Q: What does PBEsol give for a neutral vacant Ba site (site 2 of 2) in Ba3O9Ti2Zr in P-3m1, #164 (30-atom host supercell) (remark: doubtful: the moment doesn't fit the electron count, so bands are partly filled on this k-mesh)?
A: The total spin moment m_s of the cell is 0.936 Bohr magnetons and the largest local magnetic moment (spin contribution) is 0.074 Bohr magnetons.

Q: What does PBE give for N replacing O (site 2 of 3) in monoclinic indium germanate (4.76% N substitution)?
A: The total spin moment m_s of the cell is 1 Bohr magnetons.

Task: estimate the PBE result for a neutral vacant Al site (site 2 of 2) in AlGaN3Sc in P3m1, #156 (36-atom host supercell) (remark: doubtful: the moment doesn't fit the electron count, so bands are partly filled on this k-mesh).
Answer: total spin moment m_s of the cell 2.749 Bohr magnetons and largest local magnetic moment (spin contribution) 0.340 Bohr magnetons

Task: estimate the PBEsol result for Se replacing P (next to 6 Ba and 3 Li) in BaLiP in P-62m, #189 (16.7% Se substitution) (remark: doubtful).
Answer: total spin moment m_s of the cell 0.295 Bohr magnetons and largest local magnetic moment (spin contribution) 0.011 Bohr magnetons

Q: What does PBEsol+D3(BJ) give for Al replacing Si (site 2 of 2) in alpha-silicon nitride (1-in-12 replacement) (remark: doubtful)?
A: The total spin moment m_s of the cell is 0.431 Bohr magnetons and the largest local magnetic moment (spin contribution) is 0.028 Bohr magnetons.

Q: What does AM05 give for N replacing O (4-fold site) in M'-type yttrium tantalate (12.5% N substitution)?
A: The total spin moment m_s of the cell is 1 Bohr magnetons and the largest local magnetic moment (spin contribution) is 0.488 Bohr magnetons.

Task: estimate the PBE result for a neutral Sn vacancy in K4SnTe4 in P-43m (36-atom cell).
Answer: total spin moment m_s of the cell 4 Bohr magnetons and largest local magnetic moment (spin contribution) 0.329 Bohr magnetons

Q: What does r2SCAN give for neutral H in an interstitial position in CuRbS3Th in Cmcm, #63 (36-atom host supercell)?
A: The total spin moment m_s of the cell is 1 Bohr magnetons and the largest local magnetic moment (spin contribution) is 0.402 Bohr magnetons.

Task: estimate the r2SCAN+D3(BJ) result for F replacing O (site 3 of 10) in O5ScSiY in C2, #5 (1-in-20 replacement).
Answer: total spin moment m_s of the cell 1 Bohr magnetons and largest local magnetic moment (spin contribution) 0.271 Bohr magnetons

Q: What does HSE06 give for a neutral vacant Zn site in ordered Mg0.5Zn0.5O in R-3m, #166 (52-atom host supercell) (remark: doubtful)?
A: The total spin moment m_s of the cell is 2 Bohr magnetons.

Task: estimate the PBEsol+D3 result for N replacing O in Bi2O2Se (bismuth oxyselenide) in I4/mmm, #139 (1-in-10 replacement) (remark: doubtful).
Answer: total spin moment m_s of the cell 0.952 Bohr magnetons

Task: estimate the rVV10 result for a neutral vacant Ge site (site 3 of 3) in BrGe3I5 in P3m1, #156 (36-atom host supercell) (remark: doubtful: the moment doesn't fit the electron count, so bands are partly filled on this k-mesh).
Answer: total spin moment m_s of the cell 1.078 Bohr magnetons and largest local magnetic moment (spin contribution) 0.088 Bohr magnetons

Task: estimate the LDA result for a neutral vacant Zr site (site 2 of 2) in ordered Hf0.25Zr0.75O2 in Amm2, #38 (24-atom host supercell).
Answer: total spin moment m_s of the cell 4 Bohr magnetons and largest local magnetic moment (spin contribution) 0.605 Bohr magnetons

Task: estimate the PBEsol result for neutral H in an interstitial position in ordered Ge0.5Si2.5N4 in Pm, #6 (28-atom host supercell).
Answer: total spin moment m_s of the cell 0.998 Bohr magnetons and largest local magnetic moment (spin contribution) 0.244 Bohr magnetons

Task: estimate the PBE result for Ge replacing Al in ordered In0.5Al0.5Sb in P3m1, #156 (1-in-9 doping, with -1% equibiaxial strain parallel to (0001)) (remark: doubtful).
Answer: total spin moment m_s of the cell 0.200 Bohr magnetons and largest local magnetic moment (spin contribution) 0.039 Bohr magnetons

Task: estimate the r2SCAN+rVV10 result for Pb replacing Ga (site 2 of 2) in GaLu3O6 in R-3, #148 (1-in-4 replacement).
Answer: total spin moment m_s of the cell 1 Bohr magnetons and largest local magnetic moment (spin contribution) 0.159 Bohr magnetons

Task: estimate the PBE+D3 result for a neutral vacant In site in ordered In0.5Ga0.5P in P3m1, #156 (36-atom host supercell) (remark: doubtful).
Answer: total spin moment m_s of the cell 0.232 Bohr magnetons and largest local magnetic moment (spin contribution) 0.089 Bohr magnetons

Q: What does PW91+U give for a neutral vacant Mg site (site 1 of 3) in MgMnTe2 in P3m1, #156 (36-atom host supercell)?
A: The total spin moment m_s of the cell is 43 Bohr magnetons and the largest local magnetic moment (spin contribution) is 4.582 Bohr magnetons.

Q: What does PBE give for a neutral vacant N site in C6CdCs2FeN6 in Fm-3m, #225 (32-atom host supercell)?
A: The total spin moment m_s of the cell is 1 Bohr magnetons and the largest local magnetic moment (spin contribution) is 0.375 Bohr magnetons.

Task: estimate the PBEsol result for Ge replacing As in ordered AlP0.75As0.25 in I-42m, #121 (1-in-4 doping, with -0.5% equibiaxial strain parallel to (001)) (remark: doubtful).
Answer: total spin moment m_s of the cell 0.330 Bohr magnetons and largest local magnetic moment (spin contribution) 0.083 Bohr magnetons

Q: What does r2SCAN give for the neutral N self-interstitial in GaIn2N5Sc2 in Cm, #8 (30-atom host supercell)?
A: The total spin moment m_s of the cell is 1 Bohr magnetons and the largest local magnetic moment (spin contribution) is 0.194 Bohr magnetons.

Task: estimate the PBE+D3 result for S replacing F in CaF2 (calcium fluoride) in Fm-3m, #225 (1-in-32 replacement).
Answer: total spin moment m_s of the cell 1 Bohr magnetons and largest local magnetic moment (spin contribution) 0.855 Bohr magnetons

Q: What does PBEsol give for N replacing O in zincite (zinc oxide) (6.25% N substitution)?
A: The total spin moment m_s of the cell is 0.952 Bohr magnetons and the largest local magnetic moment (spin contribution) is 0.256 Bohr magnetons.

Task: estimate the PBE+U result for Bi replacing Hf in HfO8TiZr2 in I-4, #82 (1-in-4 replacement).
Answer: total spin moment m_s of the cell 1 Bohr magnetons and largest local magnetic moment (spin contribution) 0.169 Bohr magnetons